Computed values

Within r2SCAN, an O atom (bonded to 1 In, 1 Ga and 1 Zn; 3.80 Å from the defect) at interstitial H (charge +1; as a hydroxyl; nearest metals In at 2.6 Å, Ga at 2.7 Å, Zn at 2.7 Å, Zn at 2.8 Å and Ga at 3.0 Å) in InGaZnO4 (amorphous) (remark: such values missed their lab check; a learned potential made the glass) is found to have a C_Q (e²qQ/h) of ¹⁷O of 4.66 MHz and an electric field gradient asymmetry parameter of 0.62.